Crystal & Symmetry & System & Method & Remark & Substitution energy [eV] \\
\hline
trigonal Ga$_{5}$Al$_{3}$N$_{6}$As$_{2}$ & P3m1 & Ge replacing As (GeAs) (next to 4 Ga), 1 out of 6 & PET-OMat-S (machine-learned potential) & - & -0.1 \\
hexagonal Rh$_{2}$Al$_{5}$ & P6$_{3}$/mmc & Mo replacing Rh (MoRh) (12-fold site), 1 out of 8 & DFT-HSE06 & doubtful: it includes the strain energy of another functional's geometry & 3.1 \\
rhombohedral Y$_{3}$O & R$\bar{3}$c & Cl replacing O (ClO), 1 out of 8 & DFT-HSE06 & doubtful: it includes the strain energy of another functional's geometry & 3.0 \\
orthorhombic Tl$_{2}$AlF$_{5}$ & Cmcm & In replacing Tl (InTl), 1 out of 8 & DFT-HSE06 & - & 0.4 \\
monoclinic InAl$_{4}$PAs$_{4}$ & Cm & Se replacing P (SeP), 1 out of 5 & PET-OMat-S (machine-learned potential) & - & -0.2 \\
tetragonal cesium mercury tin telluride (Cs2HgSnTe4) & I-42m, tetragonal & Au replacing Hg (AuHg), 1 in 4 & SevenNet-l3i5 (machine-learned potential) & - & 0.3 \\
tetragonal LiCuIn$_{2}$Se$_{4}$ & I$\bar{4}$2m & Sn replacing In (SnIn), 1 out of 8 & DFT-HSE06 & doubtful: it includes the strain energy of another functional's geometry & 1.5 \\
L12 AuCu3 & Pm-3m & W substituting for Cu, 1 in 24 & rev-vdW-DF2 & doubtful: it includes the strain energy of another functional's geometry & 2.2 \\
orthorhombic HfAuIn & Cmcm & Zn replacing Au (ZnAu), 1 out of 10 & DFT-HSE06 & doubtful: it includes the strain energy of another functional's geometry & 1.0 \\
B2 IrAl & Pm$\bar{3}$m & Li replacing Ir (LiIr), 1 out of 16 & AM05 & doubtful: it includes the strain energy of another functional's geometry & 0.9 \\
monoclinic Ca$_{2}$GaAl$_{2}$ & C2/m & Li replacing Ga (LiGa), 1 out of 6 & PET-MAD-S 1.6 (machine-learned potential) & - & 1.3 \\
SnGe3Se3Te & R3m & Sb substituting for Sn, 1 in 4 & DFT-r2SCAN & - & 1.2 \\